At the r²SCAN+U shifted to the HSE06 gap level, ordered scheelite-type Bi<sub>3</sub>FeMo<sub>2</sub>O<sub>12</sub> shows a photon energy at which the direct absorption coefficient reaches 1 μm⁻¹ of 3.60 eV, a calculated offset of the absorption onset above the band gap of 0.03 eV, a photon energy at which the direct absorption coefficient reaches 10 μm⁻¹ of 3.87 eV, a direct contribution to the absorption coefficient at 589 nm of 0.00 per μm and an ideal solar cell efficiency η (thickness L = 0.5 μm, direct absorption) of 0.9 %.